Calculated properties

the third transition state in the aqueous cleavage of the Si-Si bond of SiF3-SiH2SiH3 (a cluster model of silicon) by HF2⁻, 3 further explicit waters, etchant at 1 mol/L, associative path; at this point: Si-Si breaks and H transfer; B3LYP-D4/C-PCM; Si–Si_LG distance (LG: leaving group): 3.190 Å; imaginary-mode frequency ν_i (magnitude): 115 cm-1
third transition state in the aqueous cleavage of the Si-Si bond of Si(OH)3-SiF3 (a cluster model of silicon) by F⁻, 3 further explicit waters, etchant at 1 mol/L, associative path; at this point: Si-O forms and H transfer; B3LYP-D4/C-PCM; Si–Si_LG distance (LG: leaving group): 4.103 Å; imaginary-mode frequency ν_i (magnitude): 1109 cm-1